DFT results

CaNi2Si4 [I4/mmm, #139]
functional: DFT (r2SCAN)
energy of formation: -0.25 eV/atom

K2Na8O5 [I4/mmm, #139]
functional: DFT (PBE)
energy of formation: -1.15 eV/atom

Li4Sn [Imma, #74]
functional: DFT (r2SCAN)
energy of formation: -0.31 eV/atom

Zr6Al7B16 [P-3m1, #164]
functional: DFT (r2SCAN)
energy of formation: -0.60 eV/atom

SmGa2Al2 [I4/mmm, #139]
functional: DFT (r2SCAN)
energy of formation: -0.49 eV/atom

TiTeI [R3m, #160]
functional: r²SCAN+rVV10
energy of formation: -0.90 eV/atom

SrAlGeH [P3m1, #156]
functional: r²SCANh
energy of formation: -0.62 eV/atom

quartz (SiO2) [P3221, #154]
functional: r²SCAN0
energy of formation: -3.10 eV/atom
lab value: formation enthalpy -910.94 kJ/mol (alpha, 298 K)